With r2SCAN+D4, we obtain for Hg2BO3 (P-1) an E_f of -1.25 eV per atom.
With r2SCAN+rVV10, we obtain for Ge1 Li3 S3 (R-3) an E_f of -1.10 eV per atom.
With r2SCAN, we obtain for Po1 Sn1 Th2 (Fd-3m) an E_f of -0.77 eV per atom.
Calculations on Br1 Cl2 Li1 (R-3m) with r2SCAN yield an E_f of -1.04 eV per atom.
With PBEsol, we obtain for H3 Na1 Pt1 (Pm-3m) an E_f of -0.36 eV per atom.
With r2SCAN, we obtain for K2 O6 Te1 Ti1 (Fm-3m) an E_f of -2.09 eV per atom.
Calculations on Cu2 K1 Se2 (C2/m) with r2SCAN+rVV10 yield an E_f of -0.57 eV per atom.
With r2SCAN+rVV10, we obtain for Be1 Cs1 H3 (Immm) an E_f of -0.34 eV per atom.
With r2SCAN+rVV10, we obtain for Hf1 S5 Se1 Ti1 (Pm) an E_f of -1.23 eV per atom.
Calculations on Cu1 K1 S1 (P6₃/mmc) with r2SCAN+rVV10 yield an E_f of -0.84 eV per atom.
With r2SCAN, we obtain for Ca1 Cu1 Ge1 (P-6m2) an E_f of -0.49 eV per atom.
With r2SCAN, we obtain for Al1 Na1 P4 Si2 (I-4) an E_f of -0.32 eV per atom.